ordered Ge$_{0.75}$Si$_{0.25}$ in No. 115, V$_\text{Si}^{0}$ center by r²SCAN -> net magnetic moment of the vacancy supercell relative to the pristine supercell 0.00 μB
Bi$_{2}$MgO$_{5}$ in No. 61, V$_\text{Bi}^{0}$ center by r²SCAN -> net magnetic moment of the vacancy supercell relative to the pristine supercell 1 μB